Simulation summary

* FeWMn6 (space group Amm2, No. 38): PET-OMat-S (machine-learned potential) bulk modulus B0 151 GPa
* GaCdAg6 (space group P4/mmm, No. 123): WC bulk modulus B0 116 GPa
* Hf2GaAl3 (space group R-3m): BEEF-vdW bulk modulus B0 121 GPa
* ordered Hf0.75Ti0.25RhAs (space group Pm, No. 6): PET-OMat-S (machine-learned potential) bulk modulus B0 179 GPa
* AlCoPtMn (space group F-43m, No. 216): HSE06 hybrid DFT bulk modulus B0 152 GPa
* Rh4CuAl5 (space group P4/mmm): PET-OMat-S (machine-learned potential) bulk modulus B0 170 GPa
* ordered YSc0.5In0.5N2 (space group Cmmm, No. 65): PET-OMAD-S (machine-learned potential) bulk modulus B0 168 GPa
* SnLi2MgSe4 (space group I-4, No. 82): PET-MAD-S 1.6 (machine-learned potential) bulk modulus B0 32 GPa
* MoCaS4 (space group I41/a, No. 88): PET-MAD-S 1.6 (machine-learned potential) bulk modulus B0 42 GPa
* Mo4W4Ta (space group I4/mmm, No. 139): SevenNet-0 (machine-learned potential) bulk modulus B0 258 GPa
* AlCoMnTa (space group F-43m, No. 216): PET-OMat-S+D3(BJ) (machine-learned potential) bulk modulus B0 222 GPa
* Co6Hf4Mg3Li (space group Pm, No. 6): PET-OMat-S (machine-learned potential) bulk modulus B0 104 GPa